Calculated properties

Q: What does r²SCAN+U give for SrCuCr2O8 (space group P-1)?
A: The quadrupole coupling size (Cu) is 106 MHz, the highest NQR line (Cu) is 53.1 MHz, the field gradient Vzz (Cr) is 2.76 ×10²¹ V/m², the field gradient's asymmetry (Cr) is 0.76, the quadrupole coupling size (Cr) is 10.0 MHz and the highest NQR line (Cr) is 5.47 MHz.

Task: estimate the DFT-r2SCAN result for Zr₂TiIn (space group C2/m).
Answer: quadrupole coupling size (Ti) 10.1 MHz, highest NQR line (Ti) 2.09 MHz, field gradient Vzz (In) -1.45 ×10²¹ V/m², field gradient's asymmetry (In) 0.21, quadrupole coupling size (In) 27.0 MHz and highest NQR line (In) 4.49 MHz

Task: estimate the r²SCAN+rVV10 result for C12H9ClN2O (space group P-1).
Answer: quadrupole coupling size (Cl) 67.8 MHz and highest NQR line (Cl) 33.9 MHz

Q: What does r²SCAN+rVV10 give for Sr₅Sb₂OS (space group P4/mmm)?
A: The quadrupole coupling size (O) is 2.94 MHz, the highest NQR line (O) is 0.882 MHz, the field gradient Vzz (S) is -5.09 ×10²¹ V/m², the field gradient's asymmetry (S) is 0.00, the quadrupole coupling size (S) is 8.54 MHz and the highest NQR line (S) is 4.27 MHz.

Q: What does DFT-r2SCAN give for ScMnGe (space group P6̄2m)?
A: The quadrupole coupling size (Mn) is 19.3 MHz and the highest NQR line (Mn) is 5.66 MHz.

Q: What does DFT-r2SCAN give for MnPt₅Zn₂ (space group I4/mmm)?
A: The quadrupole coupling size (Zn) is 5.50 MHz and the highest NQR line (Zn) is 1.65 MHz.

Q: What does DFT-r2SCAN give for BaAg₅Ga₂ (space group Immm)?
A: The quadrupole coupling size (Ga) is 23.5 MHz and the highest NQR line (Ga) is 13.2 MHz.

Task: estimate the DFT-r2SCAN result for Sr₂ReO₃N (space group Cmcm).
Answer: quadrupole coupling size (Re) 901 MHz, highest NQR line (Re) 262 MHz, field gradient Vzz (N) -3.13 ×10²¹ V/m², field gradient's asymmetry (N) 0.95, quadrupole coupling size (N) 1.55 MHz and highest NQR line (N) 1.53 MHz

Q: What does r²SCAN+rVV10 give for LaHCl₂ (space group R3m)?
A: The quadrupole coupling size (H) is 0.029 MHz and the highest NQR line (H) is 0.022 MHz.

Task: estimate the DFT-r2SCAN result for SrCa₂YPt (space group P4/mmm).
Answer: quadrupole coupling size (Ca) 5.31 MHz, highest NQR line (Ca) 1.14 MHz, field gradient Vzz (Y) -9.89 ×10²¹ V/m² and field gradient's asymmetry (Y) 0.00

Task: estimate the DFT-r2SCAN result for Ba₅Re₃O₁₅Cl (space group P6₃cm).
Answer: quadrupole coupling size (Cl) 0.157 MHz and highest NQR line (Cl) 0.079 MHz

Q: What does r²SCAN+rVV10 give for Sr₂NiCuSb₂ (space group P6̄m2)?
A: The quadrupole coupling size (Ni) is 4.18 MHz, the highest NQR line (Ni) is 2.09 MHz, the field gradient Vzz (Cu) is 7.31 ×10²¹ V/m², the field gradient's asymmetry (Cu) is 0.00, the quadrupole coupling size (Cu) is 38.9 MHz and the highest NQR line (Cu) is 19.5 MHz.